formula  space group  case  method  remark  result
Ge on Si's site near the interface of HfO2/SiO2 on Si(001)  -  1.2 Å into the amorphous SiO2 from interface 2, the first interface of SiO2 with HfO2, at a site bonded to 4 O  hybrid DFT (HSE06)  one site in one model  net spin moment, q = 0 0.00 μ_B; nearest-neighbour distance of the Ge atom (Ge–O), q = 0 1.717 Å; IAO-based partial atomic charge on Ge at total charge 0 1.63 e
diamond cubic Si  Fd-3m  As on Si's site next to Te on Si's site, in its lowest form at each charge  hybrid DFT (HSE06)  the pair may not be bound; a charge isn't stable at this strain  charge transition level ε(+2/+1) relative to the VBM at -2% biaxial strain in the (001) plane, most favorable defect orientation -0.080 eV; charge transition level ε(+2/+1) relative to the VBM at +2% biaxial strain in the (001) plane, most favorable defect orientation -0.082 eV; (+2/+1) charge transition level above the VBM at -1% strain under uniaxial stress along [110], most favorable defect orientation -0.028 eV
bare AlN(10-10)  -  surface N atom (bonded to 3 Al, and to Ge of the adsorbate; level with the adsorbate-free surface's top heavy atom) beside reacted GeH4 (split into GeH3 (on N) and H (on Al)), coverage 1.08 per nm²  PBEsol ΔSCF on r²SCAN+rVV10 geometries  its lab check passed, but had no case like this; other products may be lower  N 1s binding energy (referenced to the vacuum level of the adsorbate-free surface, calibrated to one measured line) 402.24 eV; nitrogen 1s core-electron binding energy shift (ΔCEBE) from the same level in the substrate 0.89 eV
SiH2I adsorbed on Si-terminated TaSi2(10-12) precovered with 11.8 Si per nm²  -  1.53 nm² cell  optB88-vdW//rev-vdW-DF2  the same calculation in rev-vdW-DF2 missed its lab check on clean surfaces  formation energy (gas-phase references: SiH4, HI, H2) -1.77 eV; ΔΔE_ads vs. clean surface (positive = weaker binding) -0.03 eV